Computed values

* Ti4Al (space group P21/m): DFT-r2SCAN net spin moment 0.0 Bohr magnetons per atom
* orthorhombic SiP2 (space group Pbam): r²SCAN+rVV10 net spin moment 0.0 Bohr magnetons per atom
* Th3IrTe2 (thorium iridium telluride) (space group P4/mmm, tetragonal): DFT-r2SCAN (remark: the magnetic order is undecided) net spin moment 0.2 Bohr magnetons per atom
* HgTeO4 (space group P2/c, monoclinic): HSEsol net spin moment 0.0 Bohr magnetons per atom
* Fe2Be3B (space group R-3m): DFT-r2SCAN net spin moment 0.8 Bohr magnetons per atom
* zinc pyroarsenate (Zn2As2O7) (space group C2/c, monoclinic): DFT-r2SCAN net spin moment 0.0 Bohr magnetons per atom
* Ce2Pt6Al intermetallic (space group P-3m1, trigonal): DFT-r2SCAN net spin moment 0.0 Bohr magnetons per atom
* calcium scandium oxide (CaSc2O4) (space group Pnma, orthorhombic): DFT-r2SCAN net spin moment 0.0 Bohr magnetons per atom
* Ga2AlN3 (space group Imm2): DFT-r2SCAN net spin moment 0.0 Bohr magnetons per atom
* double perovskite Sr2CaUO6: DFT-r2SCAN net spin moment 0.0 Bohr magnetons per atom
* La2YC (lanthanum yttrium carbide) (space group P-3m1, trigonal): DFT-r2SCAN net spin moment 0.0 Bohr magnetons per atom
* Cr2(PO4)(P2O7) (space group C2/c, monoclinic): r²SCAN+U (remark: the magnetic order is undecided) net spin moment 0.3 Bohr magnetons per atom
* MgCd2Te3 (magnesium cadmium telluride) (space group Cc, monoclinic): DFT-r2SCAN net spin moment 0.0 Bohr magnetons per atom
* CuAu2RuO4 (space group P2/m): r²SCAN+U net spin moment 0.1 Bohr magnetons per atom
* HgMn2Te4 (space group Fd-3m): DFT-r2SCAN net spin moment 1.1 Bohr magnetons per atom
* Mn6Fe7 intermetallic (space group C2/m, monoclinic): DFT-r2SCAN net spin moment 1.7 Bohr magnetons per atom
* lanthanum diiodide (LaI2) (space group I4/mmm, tetragonal): vdW-DF3-opt2 net spin moment 0.0 Bohr magnetons per atom
* ZrNbN2 (space group R-3m): DFT-r2SCAN net spin moment 0.0 Bohr magnetons per atom
* gamma-trititanium pentaoxide (space group C2/c, monoclinic): r²SCAN+U (remark: the magnetic order is undecided) net spin moment 0.2 Bohr magnetons per atom
* Co3GaGe2 (space group P6/mmm): DFT-r2SCAN net spin moment 0.0 Bohr magnetons per atom
* Cu2GeSe4 (space group I-42m, tetragonal): r²SCAN+rVV10 net spin moment 0.0 Bohr magnetons per atom
* Y4Al2O (yttrium aluminum oxide) (space group I4/mmm, tetragonal): DFT-r2SCAN net spin moment 0.0 Bohr magnetons per atom
* YPt5Al2 intermetallic (space group I4/mmm, tetragonal): DFT-r2SCAN net spin moment 0.0 Bohr magnetons per atom
* CsTaB2O6 (space group Pmn21, orthorhombic): DFT-r2SCAN net spin moment 0.0 Bohr magnetons per atom